Computed values

Q: What does HSE06-D3(BJ)//r²SCAN+rVV10 give for the reaction O-Co(iPr-amd)* + H2O → O-Co(OH)* + HiPr-amd (co-reactant's ligand exchange; following O-H* + Co(iPr-amd)2 → O-Co(iPr-amd)* + HiPr-amd; the grafted Co is bonded to one O and one OH of the surface; iPr-amd = N,N'-diisopropylacetamidinato) on low-cristobalite SiO₂(101) with 4.9 single silanol groups per square nanometre (lateral cell area of 1.63 nm²) (remark: r2SCAN+rVV10 missed its lab check on barriers; a lower path may exist; the reference surface isn't in its lowest form; the reference surface relaxed to a lower form)?
A: The Ea (relative to the adsorbed state) is 0.31 eV, the TS energy vs. separated reactants is -0.48 eV, the activation energy of the reverse reaction starting from the adsorbed products is 0.33 eV and the overall barrier height, largest energy difference between any state and a later, higher one, counting desorption is 1.85 eV.